compound	theory	remark	result
conversion of the adsorbates Al(CH3CH(CH2)CH3)2 and CuCl into the adsorbates Al(CH3CH(CH2)CH3)2Cl and Cu on θ-CuAl2(001) terminated by aluminum	rev-vdW-DF2	the saddle has no imaginary mode on a rigid slab; the surface itself rearranges	Cu-Cl distance in the transition state (breaking bond) 2.84 Å; Al-Cl distance in the transition state (forming bond) 3.58 Å; zero-point correction to the forward barrier 0.01 eV
decomposition of the CuCl adsorbate to Cu and Cl adatoms on copper (111)	rev-vdW-DF2	it probably has a faster way to split	Cu-Cl distance in the transition state (breaking bond) 3.08 Å; magnitude of the transition state's imaginary frequency (rigid slab) 47 cm-1; net Bader charge on the adsorbate in the transition state -0.44 e; zero-point correction to the forward barrier -0.01 eV